Relaxed structures from a DFT study of P on Si's site near the interface of SiO2 on Si0.75Ge0.25(001) strained to Si

They can include metastable forms and reference structures, such as a clean host or a free molecule. Learned potentials proposed many of the starting structures, and made any amorphous part.

A periodic cell (Ge40H12O138PSi225, charge +1), relaxed in HSE06:
416
Lattice="10.8886 10.8886 0 -10.8886 10.8886 0 0.5327 0.1803 30.2467" pbc="T T T"
O -8.063 8.192 0.173
O 2.825 8.192 0.176
O -2.556 2.707 0.272
O -2.556 13.596 0.276
Si 1.669 7.095 0.611
Si -6.942 9.313 0.645
Si 3.945 9.313 0.646
Si -6.465 15.01 0.644
Si 4.42 15.01 0.645
Si 1.671 17.985 0.612
Si -9.59 12.153 0.712
Si 1.293 12.156 0.722
Si -1.436 3.773 0.849
Si -3.422 7.372 0.784
Si -1.73 9.105 0.76
Si -3.631 12.45 0.777
Si 7.258 12.451 0.777
Si -3.42 18.263 0.784
Si -1.727 19.998 0.758
Si -1.438 14.664 0.854
Si 2.833 5.418 1.859
Si 2.833 16.308 1.861
Si -2.558 5.516 1.986
Si -5.296 8.199 1.955
Si 0.103 8.199 1.978
Si 5.593 8.199 1.956
Si -8.058 10.915 1.986
Si 2.83 10.916 1.987
Si -2.56 16.407 1.99
Si 0.105 19.089 1.978
Si -2.585 10.847 2.106
Si 8.303 10.848 2.107
Si -5.202 13.651 2.062
Si 5.687 13.651 2.061
Si 0.064 2.598 2.177
Si 0.065 13.494 2.184
Si 1.517 4.062 3.314
Si -6.676 6.78 3.269
Si 4.212 6.779 3.268
Si -6.673 12.291 3.328
Si 4.216 12.291 3.328
Si 1.518 14.956 3.32
Si -3.886 4.144 3.402
Si -1.182 6.804 3.382
Si -9.41 9.546 3.353
Si -4.025 9.548 3.412
Si 1.477 9.545 3.353
Si 6.864 9.549 3.412
Si -3.887 15.033 3.405
Si -1.181 17.695 3.384
Si -1.266 12.171 3.522
Si 9.622 12.171 3.522
Si -8.012 8.169 4.666
Si -2.585 8.184 4.716
Si 2.875 8.168 4.666
Si -8.008 13.645 4.718
Si 2.882 13.645 4.718
Ge -5.349 16.337 4.747
Ge 5.542 16.337 4.746
Si -2.585 19.074 4.717
Si -2.573 2.754 4.785
Ge 0.153 5.405 4.754
Ge 0.13 10.82 4.84
Ge -5.373 10.912 4.786
Ge 5.516 10.912 4.786
Si -2.573 13.642 4.785
Ge 0.153 16.297 4.757
Ge 0.131 21.709 4.84
Ge -3.941 6.838 6.149
Ge 1.538 6.826 6.133
Si -6.726 9.503 6.137
Si 4.162 9.504 6.136
Ge -3.942 17.727 6.149
Ge 1.541 17.716 6.134
Si -1.218 4.06 6.173
Si -1.272 9.477 6.189
Ge -9.368 12.282 6.155
Ge -3.956 12.295 6.178
Ge 1.522 12.28 6.154
Ge 6.932 12.296 6.178
Si -1.218 14.948 6.173
Si -6.693 14.969 6.155
Si 4.199 14.969 6.153
Si -1.272 20.368 6.189
Si -2.577 5.426 7.52
Si 2.874 5.442 7.545
Si -5.344 8.197 7.528
Si 0.115 8.152 7.53
Si 5.543 8.198 7.527
Si -8.037 10.87 7.531
Si -2.591 10.881 7.546
Si 2.851 10.87 7.532
Si 8.297 10.884 7.546
Si -5.34 13.647 7.547
Si 5.55 13.649 7.549
Si -2.577 16.314 7.517
Si 2.877 16.331 7.543
Si 0.117 19.042 7.528
Si 0.126 2.728 7.558
Si 0.127 13.615 7.557
Si 1.515 4.068 8.892
Si -1.24 6.793 8.879
Si 4.201 6.837 8.905
Si -3.968 9.531 8.892
Si 1.482 9.51 8.88
Si 6.919 9.535 8.889
Si -6.704 12.273 8.865
Si -1.252 12.261 8.91
Si 4.185 12.274 8.864
Si 9.634 12.264 8.911
Si -3.933 14.969 8.89
Si 1.519 14.954 8.888
Si 6.955 14.97 8.893
Si -1.238 17.682 8.873
Si 4.205 17.723 8.905
Si 1.483 20.399 8.878
Si -2.597 8.158 10.223
Si -2.595 19.049 10.213
Ge 0.116 5.409 10.269
Si 2.845 8.2 10.277
Ge -5.36 10.915 10.262
Ge 0.109 10.86 10.283
Ge 5.527 10.916 10.264
Si -8.008 13.626 10.267
Si -2.593 13.631 10.289
Si 2.882 13.625 10.269
Si 8.296 13.635 10.295
Ge -5.313 16.329 10.274
Ge 0.119 16.296 10.26
Ge 5.578 16.331 10.281
Si 2.848 19.088 10.273
Ge 0.11 21.752 10.279
Si -1.291 9.476 11.634
Si 9.597 9.479 11.626
Si -1.241 4.07 11.698
Ge -3.92 6.829 11.701
Ge 1.508 6.795 11.68
Ge 6.97 6.832 11.684
Si -6.726 9.572 11.668
Si 4.159 9.577 11.67
Ge -9.36 12.258 11.67
Ge -4 12.305 11.705
Ge 1.533 12.255 11.671
Ge 6.883 12.31 11.707
Si -6.669 14.96 11.677
Si -1.232 14.953 11.685
Si 4.22 14.959 11.681
Ge 1.512 17.678 11.672
Si 0.147 2.724 13.033
Si 0.041 8.115 13.009
Si -5.349 8.241 12.994
Si 5.543 8.238 12.98
Si -2.663 10.818 12.982
Si 8.229 10.822 12.975
Si 0.142 13.603 13.03
Si 0.045 19.005 12.994
Si -2.563 5.428 13.1
Si 2.913 5.426 13.061
Si -8.027 10.908 13.122
Si 2.856 10.905 13.133
Si -2.562 16.312 13.072
Si 2.912 16.316 13.064
Si -5.364 13.676 13.154
Si 5.523 13.68 13.165
Si -1.276 12.173 14.237
Si 9.601 12.189 14.234
Si 1.418 9.44 14.315
Si 1.424 20.327 14.3
Si 1.552 4.052 14.395
Si 4.255 6.894 14.357
Si -4.017 9.527 14.417
Si 6.863 9.537 14.402
Si 1.554 14.93 14.388
Si 4.252 17.777 14.369
Si -1.256 6.808 14.487
Si -3.913 15.019 14.482
Si 6.959 15.025 14.507
Si -1.254 17.691 14.46
Si -6.717 12.314 14.553
Si 4.168 12.318 14.56
Si 0.006 10.759 15.588
Si 10.908 10.772 15.557
Si 2.799 8.16 15.698
Si -2.519 13.532 15.673
Si 8.368 13.535 15.69
Si 2.804 19.07 15.704
Ge 0.2 5.418 15.787
Ge 5.76 5.738 15.819
Si -2.638 8.218 15.8
Si 8.241 8.202 15.768
Ge 0.174 16.284 15.768
Si 3.01 2.974 15.94
Ge -5.139 5.756 15.853
Ge -5.314 10.922 15.89
Ge 5.573 10.918 15.894
Si 3 13.865 15.953
O 1.058 0.883 16.322
O 1.055 11.783 16.32
Si -0.823 3.635 16.953
Si 9.383 9.765 17.004
Si -0.829 14.505 16.958
Si 4.197 4.608 17.072
Si 1.804 6.573 17.108
Si -6.926 9.628 17.103
Si 3.948 9.621 17.087
Si -1.486 9.756 17.079
Si 7.293 12.05 17.138
Si -3.592 12.056 17.13
Si 4.172 15.51 17.089
Si 1.783 17.452 17.05
Si 0.793 2.031 17.434
O 2.303 2.632 17.44
Ge -3.962 7.187 17.509
Ge 6.899 7.205 17.476
Si 0.792 12.905 17.455
O 2.295 13.528 17.453
O 3.02 5.61 17.636
O -2.525 10.913 17.629
O 8.367 10.887 17.64
O 2.969 16.51 17.66
H -7.866 10.551 17.795
H 3.022 10.553 17.784
H -1.262 4.005 18.31
O -5.864 14.888 18.334
H -1.267 14.921 18.304
O 4.993 14.881 18.345
O 1.085 7.213 18.416
O -0.908 8.963 18.392
O -4.067 12.936 18.42
O 6.793 12.917 18.424
O 0.99 18.126 18.407
O -0.895 19.801 18.374
Si -5.556 8.576 18.627
Si 5.317 8.589 18.619
O 0.279 1.263 18.764
O 0.287 12.143 18.784
O -3.363 4.483 19.144
Si -4.568 14.314 19.091
Si 6.299 14.305 19.095
O -3.345 15.403 19.143
P -0.295 18.585 19.086
O -1.31 6.427 19.191
Si -0.267 7.68 19.154
O -1.278 17.405 19.153
Si -2.887 6.03 19.384
Si -2.932 16.957 19.37
O -4.962 9.863 19.471
O 5.926 9.871 19.461
O 4.769 7.546 19.765
O -6.16 7.555 19.769
Si 0.026 1.268 20.35
Si 0.014 12.149 20.372
O 0.103 19.029 20.499
O 0.157 8.162 20.634
O -5.033 14.018 20.589
O 5.82 13.995 20.588
O -1.572 12.083 20.742
O 9.335 12.093 20.746
O 0.695 2.596 20.926
O -10.208 10.758 20.893
O 0.647 13.518 20.919
O -3.147 6.329 20.968
Si -5.255 10.422 20.967
Si 5.624 10.426 20.958
O 0.692 10.799 20.969
O -6.23 11.704 21.016
O 4.624 11.685 21.013
O -3.073 17.24 20.967
O -7.613 13.885 21.236
O 3.237 13.867 21.24
Si -6.333 7.689 21.38
Si 4.583 7.679 21.375
Si 4.694 13.241 21.457
Si -6.157 13.258 21.459
Si 0.005 20.337 21.534
Si 0.043 9.453 21.6
O -3.854 10.886 21.59
O 7.025 10.926 21.565
O 1.597 4.969 21.667
O 3.069 7.258 21.728
O 9.317 9.688 21.744
O 1.586 15.865 21.671
O 3.037 18.15 21.736
Si 1.807 3.354 21.815
O -5.989 9.223 21.783
O 4.937 9.21 21.783
O -1.537 9.716 21.849
Si 8.581 11.14 21.829
Si 1.77 14.241 21.814
Si -2.299 11.14 21.855
O -5.355 6.712 22.199
O 5.58 6.701 22.176
Si -3.868 6.127 22.41
Si -3.822 17.022 22.412
Si 2.345 6.084 22.572
Si 2.351 16.957 22.587
O -3.923 4.567 22.857
O -3.869 15.467 22.866
O 0.752 19.961 22.881
O 0.785 9.172 22.994
O -5.651 13.449 22.982
O 5.202 13.421 22.981
O 1.568 2.806 23.308
O -2.148 11.833 23.294
O 8.778 11.752 23.295
O 1.522 13.707 23.311
O 3.492 5.266 23.362
O 3.498 16.133 23.363
O -3.163 6.964 23.6
O -3.111 17.874 23.587
O 1.357 6.72 23.667
O 1.367 17.586 23.697
Si -4.659 14.411 23.827
Si 6.207 14.383 23.812
H 1.995 3.226 24.06
H 1.967 14.111 24.061
Si 0.67 8.087 24.181
Si 0.686 18.97 24.162
O -0.86 7.763 24.488
O -0.834 18.675 24.532
O 7.239 13.433 24.604
Si -2.794 12.102 24.741
Si 8.109 12.079 24.726
O -3.661 13.465 24.663
Si 3.937 5.125 24.898
Si -2.295 7.236 24.939
O 5.347 15.209 24.905
O -5.527 15.264 24.89
Si 3.941 15.99 24.903
Si -2.275 18.13 24.953
O -3.711 10.824 25.171
O 7.187 10.812 25.172
O 1.425 19.654 25.397
O 1.366 8.657 25.5
O 2.765 4.209 25.552
O 4.062 6.575 25.575
O 2.751 15.098 25.555
O 4.086 17.446 25.564
O 9.334 12.345 25.739
O -2.147 5.839 25.757
O -1.564 12.339 25.757
O -2.134 16.726 25.754
O -2.933 8.388 25.89
O 7.96 8.383 25.901
O -5.449 8.833 25.97
O 5.445 8.83 25.969
H 2.837 10.622 26.105
Si -4.008 9.57 26.164
Si 6.882 9.566 26.171
H -8 10.662 26.169
O 0.767 2.703 26.394
O 0.764 13.584 26.401
Si -8.725 9.482 26.648
Si -6.345 7.66 26.658
Si 4.543 7.667 26.669
Si 2.145 9.457 26.667
Si -0.725 2.249 26.87
Si 2.041 3.581 26.854
Si -0.729 13.133 26.88
Si 2.037 14.463 26.86
O -1.526 3.623 27.209
Si -1.912 5.203 27.228
O -7.667 8.387 27.247
O -1.523 14.513 27.215
Si -1.906 16.091 27.229
O 3.242 8.409 27.281
O -7.766 13.529 27.589
O 3.123 13.523 27.587
O -3.97 10.194 27.663
O 6.919 10.194 27.667
O -5.584 15.05 27.662
O 5.298 15.052 27.666
O 1.065 20.839 27.741
O 1.624 4.797 27.818
O -5.502 6.842 27.782
O 5.393 6.841 27.781
O 1.088 9.968 27.781
O 1.624 15.677 27.827
O -0.704 6.037 27.94
O -0.697 16.928 27.937
O -5.521 12.348 27.996
O 5.37 12.35 28
O -3.281 16.273 28.046
O -3.286 5.379 28.051
O -0.539 12.084 28.104
O 10.351 12.081 28.088
Si -6.315 13.727 28.265
Si 4.571 13.726 28.268
Si -4.859 16.345 28.338
Si 6.025 16.347 28.341
Si -4.734 11.134 28.738
Si 6.154 11.134 28.741
Si 0.583 5.54 28.799
Si 0.135 10.777 28.805
Si 11.03 10.773 28.785
Si 0.584 16.428 28.803
O -0.964 9.756 29.429
O 9.933 9.762 29.428
O 1.392 6.732 29.528
O 1.394 17.621 29.529
H -3.169 7.311 29.598
O -5.778 10.208 29.558
O 5.11 10.208 29.561
H -3.165 18.2 29.598
O -3.666 11.836 29.716
O 7.225 11.834 29.717
O -6.471 14.037 29.846
O 4.411 14.037 29.849
O 0.027 4.468 29.861
O 0.022 15.362 29.866
O -5.1 16.258 29.944
O 5.783 16.26 29.946
H 2.391 2.406 30.01
H 2.381 13.278 29.998
O -9.89 11.243 30.064
O 0.964 11.245 30.105

A periodic cell (Ge40H12O138PSi225, net moment 1 μB), relaxed in HSE06:
416
Lattice="10.8886 10.8886 0 -10.8886 10.8886 0 0.5327 0.1803 30.2467" pbc="T T T"
O -8.053 8.197 0.171
O 2.835 8.197 0.157
O -2.545 2.703 0.256
O -2.554 13.602 0.274
Si 1.681 7.097 0.592
Si -6.929 9.316 0.64
Si 3.966 9.312 0.62
Si -6.428 15.011 0.623
Si 4.43 14.983 0.641
Si 1.682 17.985 0.604
Si -9.572 12.162 0.714
Si 1.3 12.174 0.718
Si -1.431 3.774 0.836
Si -3.417 7.377 0.783
Si -1.721 9.107 0.76
Si -3.619 12.448 0.777
Si 7.277 12.434 0.753
Si -3.408 18.271 0.778
Si -1.705 19.998 0.758
Si -1.44 14.674 0.852
Si 2.854 5.422 1.836
Si 2.841 16.301 1.85
Si 5.601 8.207 1.948
Si -2.553 5.518 1.98
Si -5.29 8.204 1.958
Si 0.115 8.2 1.968
Si -8.043 10.923 1.985
Si 2.846 10.924 1.961
Si -2.558 16.417 1.991
Si 0.119 19.09 1.981
Si -2.575 10.85 2.108
Si 8.319 10.851 2.104
Si 5.705 13.637 2.053
Si -5.189 13.655 2.062
Si 0.068 2.605 2.172
Si 0.067 13.508 2.18
Si 1.524 4.077 3.301
Si -6.676 6.783 3.264
Si 4.215 6.79 3.259
Si 1.486 9.559 3.334
Si -6.668 12.305 3.33
Si 4.22 12.296 3.319
Si 1.516 14.969 3.316
Si -3.883 4.148 3.397
Si -1.178 6.813 3.376
Si -9.404 9.559 3.353
Si -4.022 9.56 3.413
Si 6.867 9.561 3.406
Si -3.886 15.046 3.406
Si -1.18 17.706 3.384
Si -1.263 12.185 3.519
Si 9.624 12.186 3.524
Ge 0.158 5.42 4.75
Si -8.01 8.179 4.665
Si -2.58 8.197 4.715
Si 2.877 8.184 4.657
Si -8.008 13.663 4.716
Si 2.881 13.655 4.709
Ge 5.543 16.343 4.743
Ge -5.35 16.352 4.745
Si -2.587 19.088 4.716
Si -2.573 2.77 4.791
Ge 0.139 10.834 4.829
Ge -5.369 10.927 4.787
Ge 5.515 10.922 4.782
Si -2.571 13.657 4.784
Ge 0.152 16.309 4.757
Ge 0.132 21.725 4.842
Ge -3.943 6.854 6.146
Ge 1.535 6.851 6.13
Si -6.727 9.521 6.137
Si 4.155 9.521 6.136
Ge 1.533 17.734 6.133
Si -1.222 4.087 6.178
Si -1.27 9.502 6.183
Ge -9.374 12.308 6.158
Ge -3.958 12.318 6.179
Ge 1.518 12.3 6.151
Ge 6.921 12.313 6.178
Si -6.699 14.993 6.155
Si -1.223 14.967 6.174
Si 4.188 14.981 6.15
Ge -3.949 17.748 6.15
Si -1.28 20.387 6.189
Si -2.583 5.454 7.53
Si 2.87 5.473 7.546
Si -5.345 8.217 7.528
Si 0.116 8.183 7.53
Si 5.535 8.22 7.531
Si -8.042 10.891 7.528
Si -2.591 10.907 7.544
Si 2.844 10.891 7.533
Si 8.285 10.903 7.547
Si -5.344 13.673 7.546
Si 5.532 13.661 7.55
Si -2.585 16.334 7.518
Si 2.865 16.346 7.541
Si 0.106 19.058 7.528
Si 0.121 2.76 7.567
Si 0.12 13.635 7.556
Si 1.507 4.113 8.901
Si -1.248 6.842 8.883
Si 4.192 6.867 8.916
Si 1.475 9.542 8.892
Si -3.972 9.563 8.89
Si 6.903 9.559 8.898
Si -6.714 12.303 8.86
Si -1.262 12.291 8.916
Si 4.165 12.293 8.88
Si 9.616 12.294 8.907
Si -3.944 14.997 8.895
Si 1.501 14.979 8.894
Si 6.931 14.99 8.888
Si -1.252 17.704 8.879
Si 4.192 17.743 8.897
Si 1.47 20.42 8.872
Si -2.599 8.211 10.239
Si 8.276 8.181 10.22
Si 2.877 2.775 10.265
Ge 0.112 5.473 10.277
Ge 5.568 5.471 10.285
Si 2.844 8.241 10.294
Ge -5.371 10.945 10.256
Ge 0.096 10.895 10.295
Ge 5.508 10.936 10.282
Ge 10.982 10.888 10.264
Si 2.853 13.649 10.281
Si -2.605 13.664 10.298
Si 8.268 13.66 10.29
Ge 0.096 16.315 10.273
Ge 5.551 16.348 10.28
Si 2.834 19.105 10.264
Ge 1.507 1.406 11.642
Si 9.581 9.509 11.617
Si -6.743 9.597 11.65
Si -1.274 4.126 11.661
Si 4.209 4.109 11.69
Ge -3.94 6.859 11.673
Ge 1.494 6.867 11.709
Ge 6.958 6.858 11.706
Si -1.309 9.544 11.673
Si 4.153 9.601 11.715
Ge -4.027 12.346 11.704
Ge 1.496 12.296 11.7
Ge 6.86 12.336 11.721
Si -1.263 14.988 11.716
Si 4.184 14.986 11.692
Ge 1.496 17.703 11.673
Si 0.108 2.778 12.969
Si -5.37 8.253 12.967
Si 5.547 8.256 13.03
Si 8.215 10.843 12.977
Si -2.701 10.892 13.018
Si 0.032 19.037 12.981
Si -2.586 5.477 13.08
Si 2.904 5.478 13.065
Si 0.037 8.205 13.057
Si -8.054 10.938 13.085
Si 0.091 13.631 13.074
Si 2.866 16.333 13.087
Si -2.585 16.35 13.12
Si 2.837 10.956 13.153
Si -5.369 13.715 13.171
Si 5.493 13.715 13.174
Si 9.585 12.257 14.182
Si 1.487 4.106 14.332
Si -1.368 12.272 14.33
Si 1.398 20.377 14.276
Si 4.255 6.905 14.407
Si -4.049 9.538 14.396
Si 6.9 9.542 14.445
Si 1.393 9.554 14.393
Si 1.489 14.954 14.44
Si 4.231 17.8 14.351
Si -1.286 6.86 14.475
Si -6.755 12.336 14.514
Si -3.946 15.064 14.549
Si 6.936 15.077 14.487
Si -1.251 17.736 14.481
Si 4.14 12.361 14.588
Si 10.874 10.85 15.5
Si 8.345 13.586 15.648
Si 2.797 8.218 15.701
Si -0.053 10.889 15.661
Si 2.764 19.078 15.653
Si 2.934 3.018 15.834
Ge 0.158 5.459 15.761
Ge -5.161 5.789 15.847
Si 8.307 8.238 15.846
Si -2.651 8.265 15.803
Ge -5.385 10.901 15.837
Si -2.561 13.652 15.849
Ge 0.141 16.333 15.823
Ge 5.747 5.756 15.929
Ge 5.577 10.952 15.874
Si 2.946 13.907 15.99
O 1.029 0.932 16.301
O 0.832 12.096 16.328
Si -0.86 3.672 16.929
Si 4.066 4.613 17.047
Si 9.451 9.869 17.036
Si 1.746 6.644 17.069
Si -6.98 9.616 17.086
Si 4.046 9.59 17.093
Si -1.535 9.813 17.123
Si -3.735 12.042 17.132
Si 7.281 12.103 17.102
Si 4.143 15.556 17.094
Si 1.755 17.532 17.109
Si 0.768 2.079 17.415
O 2.258 2.713 17.353
Ge 7.089 7.099 17.544
Ge -3.979 7.218 17.506
O 2.248 13.64 17.51
O 2.927 5.655 17.603
O -2.63 10.931 17.641
O 8.372 10.978 17.605
Si 0.743 13.043 17.644
Si -1.23 14.371 17.739
O 2.967 16.575 17.653
H -7.913 10.551 17.767
H 3.148 10.489 17.875
H -1.322 4.051 18.275
O -6.277 14.67 18.327
O -0.59 20.19 18.34
O 1.026 7.303 18.365
O -4.457 12.728 18.424
O 6.754 12.965 18.379
O 4.961 14.936 18.358
O 1.112 18.346 18.376
O -0.991 9.014 18.452
Si 5.462 8.531 18.588
Si -5.604 8.573 18.622
O -1.402 15.825 18.557
H -1.88 13.432 18.696
O 0.34 1.357 18.794
O 0.475 12.018 18.874
O -3.831 15.216 19.012
Si -4.98 14.111 19.075
Si 6.261 14.33 19.089
P -0.254 18.798 19.107
O -3.399 4.506 19.16
O -1.329 6.444 19.167
Si -0.31 7.715 19.155
Si -2.792 16.439 19.184
Si -2.903 6.047 19.384
O 6.016 9.838 19.437
O -5.053 9.855 19.497
O -6.154 7.506 19.749
O 4.785 7.541 19.705
Si 0.021 1.423 20.367
Si 0.065 12.062 20.434
O 0.45 19.371 20.434
O 0.147 8.133 20.647
O -5.361 13.888 20.606
O 5.786 13.97 20.573
O -1.536 11.97 20.728
O 9.325 12.16 20.701
O -2.78 16.809 20.797
O 0.541 2.844 20.891
Si 5.729 10.377 20.941
O -3.11 6.329 20.984
Si -5.271 10.336 21.031
O 4.689 11.608 21.026
O 0.631 13.453 20.997
O 0.724 10.736 21.09
O -10.121 11.058 21.088
O -6.32 11.541 21.225
Si 4.76 7.615 21.322
O 3.232 13.754 21.291
Si -6.311 7.581 21.362
O 7.109 10.912 21.548
Si 4.713 13.169 21.465
O 1.739 5.05 21.605
O -3.847 10.838 21.574
Si -6.316 13.105 21.627
O -7.818 13.637 21.56
Si 0.18 20.513 21.554
Si 0.042 9.384 21.662
O 9.464 9.767 21.743
O 1.596 15.797 21.674
O 3.051 18.088 21.713
O 3.262 7.262 21.797
O -5.889 9.072 21.839
O 5.139 9.124 21.783
Si 8.658 11.172 21.806
Si 1.652 3.444 21.884
O 5.827 6.579 21.936
O -1.538 9.647 21.917
Si -2.293 11.076 21.856
Si 1.776 14.181 21.861
O -5.37 6.54 22.147
Si -3.611 16.814 22.22
Si -3.854 6.059 22.402
Si 2.493 6.088 22.582
Si 2.329 16.927 22.567
O -3.85 4.498 22.849
O -3.81 15.308 22.798
O 0.863 20.09 22.941
O 0.784 9.075 23.048
O 5.25 13.368 22.979
O -5.656 13.363 23.081
O -2.14 11.816 23.273
O 8.813 11.807 23.273
O 1.143 3.112 23.376
O 3.609 5.21 23.352
O 1.532 13.685 23.373
O 3.458 16.113 23.384
O -2.912 17.699 23.396
O -3.22 6.923 23.619
O 1.324 17.605 23.625
O 1.509 6.68 23.709
Si -4.615 14.348 23.834
Si 6.243 14.342 23.809
H 1.69 3.355 24.126
H 1.994 14.102 24.103
Si 0.718 19.011 24.133
Si 0.688 7.971 24.213
O -0.834 7.543 24.43
O -0.815 18.76 24.498
Si -2.744 12.07 24.738
Si 8.149 12.067 24.713
O -3.621 13.423 24.702
O 7.251 13.408 24.65
Si -2.225 18.078 24.819
Si 4.019 5.091 24.899
Si -2.299 7.158 24.929
O 5.369 15.2 24.867
O -5.431 15.259 24.897
Si 3.961 15.976 24.898
O 7.241 10.78 25.137
O -3.645 10.785 25.177
O 1.47 19.567 25.432
O 2.834 4.195 25.561
O 4.117 6.554 25.558
O 1.267 8.561 25.581
O 2.794 15.088 25.592
O 4.124 17.431 25.559
O 7.883 8.286 25.736
O -1.495 12.307 25.732
O 9.377 12.316 25.732
O -2.05 16.707 25.679
O -2.208 5.772 25.773
O -2.849 8.362 25.877
O -5.376 8.791 25.965
O 5.423 8.851 25.971
H 2.794 10.533 26.025
Si 6.899 9.524 26.109
H -7.976 10.621 26.147
Si -3.94 9.532 26.166
O 0.814 2.696 26.386
O 0.808 13.569 26.419
Si -6.288 7.632 26.653
Si 4.558 7.655 26.658
Si -8.68 9.437 26.651
Si 2.12 9.399 26.666
Si -0.678 2.223 26.854
Si 2.092 3.567 26.854
Si -0.693 13.121 26.865
Si 2.082 14.438 26.885
O -1.49 3.584 27.213
Si -1.894 5.157 27.234
O -1.499 14.5 27.175
Si -1.861 16.086 27.164
O -7.594 8.374 27.26
O 3.236 8.365 27.269
O 6.976 10.144 27.621
O -7.723 13.505 27.589
O 3.17 13.482 27.591
O -5.544 15.036 27.648
O -3.927 10.163 27.668
O 5.349 15.012 27.665
O 1.668 4.773 27.828
O -5.44 6.803 27.767
O 5.414 6.835 27.774
O 1.12 9.969 27.805
O 1.123 20.804 27.757
O -0.667 6.009 27.894
O 1.674 15.638 27.875
O -0.648 16.909 27.884
O -5.474 12.332 27.983
O 5.424 12.311 27.977
O -3.243 16.29 27.974
O -0.478 1.166 28.071
O -3.237 5.327 28.111
O -0.527 12.079 28.102
Si -6.268 13.71 28.254
Si 4.622 13.683 28.261
Si -4.816 16.34 28.308
Si 6.065 16.309 28.348
Si -4.698 11.113 28.73
Si 6.213 11.086 28.702
Si 0.607 5.529 28.781
Si 0.149 10.779 28.81
Si 11.08 10.753 28.781
Si 0.606 16.421 28.794
O -0.953 9.757 29.429
O 9.973 9.755 29.429
O 1.403 6.731 29.51
O 5.16 10.169 29.527
O 1.403 17.625 29.52
H -3.172 7.322 29.597
O -5.755 10.199 29.551
H -3.15 18.205 29.591
O -3.642 11.822 29.717
O 7.271 11.793 29.693
O -6.428 14.026 29.834
O 4.455 13.992 29.843
O 0.032 4.476 29.852
O 0.007 15.383 29.863
O -5.041 16.239 29.918
O 5.784 16.241 29.947
H 2.41 2.425 30.02
H 2.377 13.3 29.989
O -9.848 11.24 30.061
O 0.965 11.259 30.113
